Calculated properties

At the G0W0@ωB97X-D3(BJ)//ωB97X-D3(BJ) level, gaseous Mo(allyl)(CO)2 (name: (allyl)dicarbonylmolybdenum) (remark: not checked against measurements; a ground state's spin is unsure) shows a BE of occupied level 7 (levels counted from the highest, degeneracies grouped) of 13.3 eV, a BE of occupied level 8 (levels counted from the highest, degeneracies grouped) of 13.6 eV, a BE of occupied level 9 (levels counted from the highest, degeneracies grouped) of 14.0 eV, a BE of occupied level 10 (levels counted from the highest, degeneracies grouped) of 14.2 eV, a BE of occupied level 11 (levels counted from the highest, degeneracies grouped) of 14.7 eV and a BE of occupied level 12 (levels counted from the highest, degeneracies grouped) of 14.9 eV.
At the RPBE level, an O vacancy near the interface of orthorhombic HfO2(100) on amorphous SiO2 (1.9 Å into the amorphous SiO2 from interface 1, total charge 0, reaction: Si-Si + H2 → Si-H + H-Si) (remark: one path at one site in one model; may include a change elsewhere in the stack; not checked against measurements) shows a barrier for the forward reaction of 2.50 eV.
According to ωB97X-D3(BJ), the reactant complex of the gas-phase protolysis SiH(N(CH3)2)3 + HCOOH → SiH(N(CH3)2)2(OCHO) + HN(CH3)2 (singlet state) has a S − S(separated reactants) at 298 K and 1 bar of -166.3 J/(mol K) and a net Hirshfeld charge on the first reactant moiety of 0.10 e.
At the HSE06 ΔSCF on r2SCAN geometries level, a metal with a share of the trapped electrons at an O vacancy (charge 0) in a-InGaZnO (In:Ga:Zn = 1:2:1) (remark: not checked against measurements; a learned potential made the glass; some sites include a lasting rearrangement of the glass) shows a site-averaged Ga 2p CLS (38 Ga sites, site BE minus mean Ga BE in the defect-free film) of -0.35 eV, a minimum Ga 2p core-level binding-energy shift over 38 Ga sites (relative to the Ga mean in the defect-free film) of -0.83 eV, a highest Ga 2p core-level shift among 38 Ga sites, relative to the mean Ga 2p binding energy of the defect-free film of 0.11 eV, a Ga 2p binding energy shift scatter (1σ, 38 sites where the selected atom is Ga) of 0.24 eV, an average Ga 2p binding energy shift of the 35 Ga atoms coordinated by 3 O, with respect to the Ga average in the defect-free film of -0.35 eV and an average Ga 2p binding energy shift of the 3 Ga atoms coordinated by 4 O, with respect to the Ga average in the defect-free film of -0.37 eV.
According to HSE06 (partly with r2SCAN force constants) + T-matrix and Boltzmann transport, Fe at the B position in c-boron nitride (1 × 10^20 defects per cm^3, each with charge -2 and 3 unpaired electrons, no phonon scattering by free carriers) (remark: the same calculation in r2SCAN missed its lab check on dopants that give free carriers; the defect's scattering is probably a little low; leaves out scattering by the defect's spin or reorientation; from a small supercell, whose images affect the defect strongly) has a kL (T = 200 K) of 559 W/mK, a kL (T = 400 K) of 296 W/mK and a kL (T = 600 K) of 250 W/mK.
At the rev-vdW-DF2 level, Al(CH3) on aluminum-terminated γ-TiAl(110) with a pre-existing carbon coverage of 11.0 atoms per nm² (in-plane cell area 1.37 nm²) (remark: the surface itself rearranges; the layer rearranges into a lower form than its reference; may include a further rebuilding of the surface) shows a shortest Al(adsorbate)–Al(surface) bond length of 2.71 Å, a nearest-neighbour Al_ads–Ti_surf distance of 3.03 Å, an adsorbate Al–C bond length of 1.98 Å and an adsorbate C–H bond length of 1.10 Å.
At the rev-vdW-DF2 level, the surface reaction Si2H6_ads → SiH3SiH2_ads + H_ads on Mo(110) with 6.2 × 10¹⁴ cm⁻² of preadsorbed I (in-plane cell area 1.12 nm²) (remark: the saddle is mainly another motion than the bond's breaking; a reactant or product has no intact minimum) shows a breaking Si-H bond distance at the TS of 1.56 Å, a modulus of the imaginary harmonic frequency of the transition structure on a rigid slab of 39 cm-1, a net adsorbate charge at the transition state from Bader analysis of -0.10 e and a ZPE difference between transition state and initial state of -0.01 eV.
At the DFT (PBEsol) level, cobalt metal (Co) (P6_3/mmc) (constant hydrostatic P = −2 GPa, tension ∥ [0001], other σij relaxed, σ and ε referenced to the state under P alone) shows a total magnetic moment of the 2-atom cell at a tensile strain of 0% of 3.16 μ_B, a total magnetic moment of the 2-atom cell at a tensile strain of 1% of 3.17 μ_B, a total magnetic moment of the 2-atom cell at a tensile strain of 2.5% of 3.19 μ_B, a total magnetic moment of the 2-atom cell at a tensile strain of 5% of 3.24 μ_B, a total magnetic moment of the 2-atom cell at a tensile strain of 7.5% of 3.28 μ_B and a total magnetic moment of the 2-atom cell at a tensile strain of 10% of 3.31 μ_B.
At the PBEsol (partly with r2SCAN force constants) + T-matrix and Boltzmann transport level, Mn on Sn's site in rutile SnO2 (P42/mnm) (neutral, 3 unpaired electrons, 1e20 defects/cm³) (remark: the same calculation in r2SCAN missed its lab check; leaves out scattering by the defect's spin or reorientation) shows an average phonon-defect scattering rate at 1.5 THz due to force-constant changes only of 0.15 ns⁻¹, an average phonon-defect scattering rate at 2 THz due to force-constant changes only of 0.68 ns⁻¹, an average phonon-defect scattering rate at 3 THz due to force-constant changes only of 17 ns⁻¹, an average phonon-defect scattering rate at 4 THz due to force-constant changes only of 30 ns⁻¹, an average phonon-defect scattering rate at 6 THz due to force-constant changes only of 29 ns⁻¹ and an average phonon-defect scattering rate at 8 THz due to force-constant changes only of 67 ns⁻¹.
According to DFT (PBEsol), rutile-type TiO2 with 1 substitutional Y on the Ti sublattice and 1 interstitial Li per 16-formula-unit cell (lowest-energy configuration found, relaxed to zero stress, space group P1, parent rutile axes with a ≤ b) (remark: the same calculation in PBEsol on the r2SCAN+rVV10 structure missed its lab check; the rutile cell can't hold a distortion that may lower it) has a clamped-ion permittivity ε∞,a of 6.60, an ε^∞_bb of 6.63 and an ε∞ along c of 7.93.
At the r2SCAN with half a core hole level, an O atom (neighbours Ga at 1.84 Å (which has 4 O), Zn at 2.02 Å (4 O), In at 2.11 Å (5 O); 3.22 Å from the defect) at an O vacancy (charge +2; the missing O was bonded to 4 Zn; nearest metals Zn at 2.3 Å, Zn at 2.4 Å, Zn at 2.4 Å, Zn at 3.3 Å and Zn at 3.4 Å) in a-InGaZnO4 (smeared by 1 eV, energy axis anchored to the peak position measured for ZnO) (remark: not checked against measurements; a learned potential made the glass) shows an O K-edge XANES peak height (absolute cross section, peak 1 of 3) of 1.61 Mb, an O K-edge absorption cross section at the 2nd of 3 peaks of 0.61 Mb and an O K-edge XANES intensity at the top of peak 3 of 3 (as a cross section) of 0.66 Mb.
According to LAK on r2SCAN geometries, an In atom (bonded to 6 O at 2.14 to 2.24 Å) in amorphous In-Ga-Zn oxide (In:Ga:Zn = 1:4:1) (defect-free, quenched sample 8) (remark: such values missed their lab check, which had only other elements; a learned potential made the glass) has a QCC C_Q for In-115 of -120 MHz.
At the HSE06-D3(BJ)//r2SCAN+rVV10 level, the reaction Hf* + 4 F* + SiH4(g) → Hf vacancy + HfHF3(g) + SiH3F(g) at a top Hf atom (originally bonded to 6 F) on HfF4(-111) slab (surface area of 1.78 nm² per cell) (remark: r2SCAN+rVV10 missed its lab check on which materials etch) shows a ΔE_rxn per atom removed (overall reaction) of 3.75 eV.
At the detailed balance with unit sticking on optB88-vdW//rev-vdW-DF2 level, cyclic CH2CH2CH2CHCH adsorbed on the Pt(111) surface (remark: the same calculation in rev-vdW-DF2 missed its lab check on binding energies) shows a common logarithm of the desorption rate coefficient k_des in s⁻¹ at 200 °C of 0.6, a common logarithm of the desorption rate coefficient k_des in s⁻¹ at 300 °C of 3.7 and a common logarithm of the desorption rate coefficient k_des in s⁻¹ at 400 °C of 5.8.
According to r2SCAN meta-GGA, a free-standing 2.95 nm thick (001) film of NbAs (I41md) (20 atomic layers, unlike faces with the top one Nb-terminated, with 8.3 O atoms/nm² adsorbed in an ordered layer on the top face, 300 K, current along the more conductive in-plane <100> axis) (remark: not checked against measurements; for the clean film: magnetic here, unlike the bulk, perhaps spuriously) has a ballistic conductance normalised by that of the bare film for the same transport direction of 0.995.
At the r2SCAN meta-GGA level, diffusion of the pair of substitutional Sb and a vacancy on Si sites along the (103)[010] symmetric tilt grain boundary in C11b MoSi2 (remark: not checked against measurements) shows a migration activation energy Ea,m parallel to [010] of 1.76 eV, a migration activation energy Ea,m parallel to [-301] of 2.72 eV, a minimum migration barrier over directions, relative to the bulk value of 0.80 eV and a migration barrier in the easiest direction minus the bulk's, plus the segregation energy of -0.57 eV.
At the ωB97X-D3(BJ) level, the gas-phase reaction Ru(C2H5)Cp(CO)2 + SiCl(OSiH3)3 → Ru(C2H5)Cl(CO)2 + Si(OSiH3)3(cyclo[CHCHCHCHCH]) (second reactant: a molecular model of a chloride; surface modeled: silica) shows a length of the first reactant's ruthenium–carbon bond undergoing reaction of 2.25 Å, a Mayer bond order of the first reactant's reacting ruthenium–carbon bond of 1.82, a q(Ru) (Hirshfeld, reactant 1) of 0.33 e, an internuclear distance of the reacting Si–Cl bond in the second reactant of 2.06 Å, a Mayer bond order (MBO) of the reactive Si–Cl bond in the second reactant of 1.12 and a q_Hirshfeld(Si) at the reaction site in reactant 2 of 0.57 e.
At the PBEsol ΔSCF on HSE06 geometries level, an N atom (bonded to 1 Ge at 1.92 Å and 3 Ga at 1.96 to 2.02 Å; bonded to the added Ge; 1.5 Å into the GaN from the interface at the Ga face (0001) of GaN) at a Ga dangling bond (backed by three N) with Ge in place of the Ga (charge +1; spin moment 1 μB; 0.9 Å into the GaN from the interface at the Ga face (0001) of GaN) in a stack of Al2SiO5/GaN(0001) (remark: atoms' shifts narrowly missed their lab check; one small model of the interface; the mean of any spin-split line) shows a N 1s core-level shift relative to the mean binding energy inside defect-free GaN of 0.92 eV.
According to DD-PBE0 on HSE06 geometries, a Ga–La defect pair (Ga_Hf–La_Zr) in hafnium zirconate (HfZrO4) (Pc) (polar orthorhombic phase, Hf and Zr in alternate (001) planes, charge -1, spin 1/2, about C1 symmetry, nucleus: Zr with 7 O at 2.05 to 2.30 Å, 2.15 Å from the atom with the most spin) (remark: this charge is never the stable one) has a CQ(⁹¹Zr) of 36.2 MHz and a spin-up minus spin-down electron count in the atom's Voronoi cell of -0.018 electrons.
According to r2SCAN meta-GGA, Rh interstitial in a-Na2Si2O5 (averaged over cells with only the lowest-energy site of each counted) (remark: not checked against measurements; a learned potential made the glass) has a (+2/+1) level relative to the valence band maximum of 1.76 eV and a (+1/-1) level relative to the valence band maximum of 2.90 eV.
At the r2SCAN meta-GGA level, the Ag interstitial in rhombohedral lanthanum aluminium oxide (remark: the spin is unsure; a lower state may be missing; the guest may have taken a host atom's site) shows a number of unpaired electrons in the -1 charge state of 0.0.
According to RPBE, a C dangling bond (backed by three Si) near the interface of Al2O3 on 4H-SiC(0001) (0.9 Å into the 4H-SiC from interface 2, the C face, (000-1), of 4H-SiC against Al2O3, total charge 0, reaction: C-H → bare C + H in a nearby bond) (remark: one path at one site in one model; may include a change elsewhere in the stack; the same calculation in HSE06 missed its lab check) has a barrier for the forward reaction of 2.94 eV, an activation energy of the reverse reaction of 0.64 eV and a reaction energy (negative = exothermic) of 2.30 eV.
According to r2SCAN ΔSCF on r2SCAN+rVV10 geometries, a Ga atom (bonded to O and 2 C, and to O of the surface) of intact adsorbed GaMe2(OiPr) on α-cristobalite SiO2(101) with 4.9 Q³ silanols/nm² (adsorbate coverage of 0.61 per nm²) (remark: its lab check passed, but had no case like this; its calibration, in a metal, may not carry over) has a Ga 2p3/2 binding energy (referenced to the vacuum level of the adsorbate-free surface, calibrated to one measured line) of 1123.05 eV.
According to G0W0@ωB97X-D3(BJ)//ωB97X-D3(BJ), gaseous MoOF2 (name: difluorooxomolybdenum) (remark: not checked against measurements) has a BE of occupied level 13 (levels counted from the highest, degeneracies grouped) of 29.2 eV and a BE of occupied level 14 (levels counted from the highest, degeneracies grouped) of 36.0 eV.